Computed values

Ca5YAu6 (Immm) by r²SCAN => N(E$_F$) including spin-orbit coupling 0.61 per eV per atom
Nb$_5$Bi$_4$ (I4/m) by r²SCAN => N(E$_F$) including spin-orbit coupling 0.50 per eV per atom
Ba2Au5Al5 (Amm2) by r²SCAN => N(E$_F$) including spin-orbit coupling 0.31 per eV per atom
NpPN (Cmcm) by r²SCAN => N(E$_F$) including spin-orbit coupling 0.61 per eV per atom
Ca4ScSn3 (I4/mcm) by r²SCAN => N(E$_F$) including spin-orbit coupling 0.19 per eV per atom
PuCm$_2$O$_6$ (P$\bar{3}$m1) by r²SCAN => N(E$_F$) including spin-orbit coupling 0.39 per eV per atom
WRh$_2$Pt (Ama2) by r²SCAN => N(E$_F$) including spin-orbit coupling 0.69 per eV per atom, atomization energy per atom with SOC 6.08 eV per atom
Ir$_3$S$_4$ (C2/m) by r²SCAN => N(E$_F$) including spin-orbit coupling 0.18 per eV per atom, atomization energy per atom with SOC 4.88 eV per atom
strontium gold nitride (Sr3AuN) (Pm-3m) by r2SCAN+rVV10 => N(E$_F$) including spin-orbit coupling 0.47 per eV per atom
Sr$_3$Pt (P6$_3$22) by r²SCAN => N(E$_F$) including spin-orbit coupling 0.39 per eV per atom
MgTiIrGa (F$\bar{4}$3m) by r²SCAN => N(E$_F$) including spin-orbit coupling 0.27 per eV per atom
La6Sb3AsS2 (C2/m) by r2SCAN+rVV10 => N(E$_F$) including spin-orbit coupling 0.37 per eV per atom
Hf2Al3Si2 (C2/m) by r²SCAN => N(E$_F$) including spin-orbit coupling 0.40 per eV per atom, atomization energy per atom with SOC 5.01 eV per atom
TaNi$_4$Ga$_3$ (R$\bar{3}$m) by r²SCAN => N(E$_F$) including spin-orbit coupling 0.54 per eV per atom
Ca2Au (C2/m) by r²SCAN => N(E$_F$) including spin-orbit coupling 0.74 per eV per atom
CrAu8Ga2 (C2/m) by r²SCAN => N(E$_F$) including spin-orbit coupling 0.28 per eV per atom